amorphous InGaZnO4 of low density (5.24 g/cm³), O atom (neighbours Ga at 1.79 Å (which has 4 O), Ga at 1.79 Å (4 O); 2.98 Å from the defect) at an O vacancy (charge +2; the missing O was bonded to 2 In and 2 Zn; nearest metals Zn at 2.3 Å, Zn at 3.1 Å, In at 3.1 Å and In at 3.2 Å)
functional: r²SCAN
remark: not checked against measurements; a learned potential made the glass; without the cell's charged background, about 0.2 eV higher per unit of positive charge; with the core hole its sign may differ
initial-state O 1s binding-energy shift (relative to its element's mean in the defect-free film): -0.71 eV
initial-state O 1s binding-energy shift (relative to the same atom without the defect): -0.94 eV